Calculated properties

Within r2SCAN+rVV10, Ir adatom at a close-packed Ag(100) step (remark: this method missed its lab check on metal adatoms; the adatom is metastable, as it's lower once it enters or rearranges the surface) is found to have an adsorption energy at the step's foot, from the free atom (negative if bound) of -4.437 eV.
Within LAK on r2SCAN geometries, an O atom (bonded to 3 In and 1 Ga; 3.15 Å from the defect) at an O vacancy (charge +2; the missing O was bonded to 2 In and 1 Ga; nearest metals In at 2.5 Å, Ga at 2.6 Å, In at 2.6 Å, In at 3.2 Å and In at 3.5 Å) in amorphous 4:1:1 indium-gallium-zinc oxide (remark: such values missed their lab check; a learned potential made the glass; the sign means little, as η is near 1) is found to have a quadrupole coupling C_Q of ¹⁷O of -2.29 MHz.